KP2S6Sm (P2_1) by r2SCAN meta-GGA → formation energy per atom -1.15 eV atom⁻¹
C2WZr (P6_3/mmc) by r2SCAN meta-GGA → ρ_calc 10.88 g/cc, cohesion energy 7.79 eV atom⁻¹, density of states at the Fermi energy 0.028 per eV per atom
GaLiO13Sn2Ta2Zr (C222_1), H interstitial (H(i)) by the study of a defect (r2SCAN, against HSE06's band edges) → defect formation energy E_f (E_F at midgap, most favorable chemical potentials) -0.16 eV
Al2Nb3Si2Ti2 (Pnma) by r2SCAN meta-GGA → calculated E_g 0.00 eV
CNRe4 (P-6m2) by r2SCAN meta-GGA → bulk modulus K 423 GPa
K2Cd3Te4 (P-3m1), (01-11) surface by r2SCAN+rVV10 → surface energy σ 0.32 J m⁻²
LaCl3 (Cmcm) by r2SCAN meta-GGA → bulk modulus K 23 GPa; vs measured: LaCl3 (P63/m): bulk modulus 30.1 GPa
GaLiO4V (Imma) by r2SCAN meta-GGA → magnetic moment 0.00 μB per atom
copper(II) hydrogen sulfate (Cu(HSO4)2) (P2_1/c) by DFT (PBEsol) → ρ_calc 2.93 g/cc, ΔE vs. competing phases 18 meV/atom
Al2Re2Ta2W3(0 0 1) (I4/mmm) by r2SCAN+rVV10 → workfunction 3.63 eV
Ca2GeO5Zn (Pnma) by r2SCAN meta-GGA → cell volume per atom 11.9 Å^3/atom
Na2O12PbS3Sn (P2_13) by HSE06 hybrid DFT → calculated E_g 5.62 eV
HgTe4Zn3 (P-43m) by r2SCAN+rVV10 → ρ_calc 6.35 g/cc, ΔE vs. competing phases 10 meV/atom, cohesion energy 2.41 eV atom⁻¹
AlNi16O32Si7 (P-43m) by r2SCAN+U → cell volume per atom 9.4 Å^3/atom
O6Pt3Sr (Cmmm) by r2SCANh → calculated direct band gap 0.78 eV, ρ_calc 10.47 g/cc, ΔE vs. competing phases 18 meV/atom
Bi7Cu7O8RuSe8Sr (Pm) by r2SCAN meta-GGA → calculated E_g 0.00 eV